Computed values

orthorhombic NbMo$_{2}$Si$_{6}$ (space group No. 21), neutral V$_{\mathrm{Si}}$ center (next to 4 Mo, 1 Nb and 5 Si), 36-atom supercell, elemental reference states by HSE06 (remark: doubtful: it includes the strain energy of another functional's geometry) → defect formation energy 2.11 eV